First-principles data

We ran PBEsol on trigonal BaSi<sub>2</sub> (P-3m1, No. 164) (biaxial ε<sub>∥</sub> = -2.25%, (11-20) plane) and found that its electrons' mean free path at 300 K is 6.863 nm.